DFT results

hybrid DFT (HSE06) gives Mg3V2O8 [R-3m] a V/N of 11 Å3/atom.